Computed values

We ran rev-vdW-DF2//r2SCAN+rVV10 on GaN(0001), with three F for every four top Ga atoms, after adsorbing 7.6 HF per nm² (1.05 nm² cell) (remark: a rebuilt layer, which a real surface needn't reach; the polar slab has an unscreened field) and found that its shift of the vacuum level from the unmodified surface (against the potential deep in the slab) is -0.36 eV.
We ran HSE06//r2SCAN+rVV10 on initially bare 4H-SiC(11-20), after adsorbing 7.5 Cl per nm² (1.07 nm² cell) (remark: r2SCAN+rVV10 missed its lab check on level shifts) and found that its shift of the vacuum level from the unmodified surface (against the potential deep in the slab) is 0.66 eV.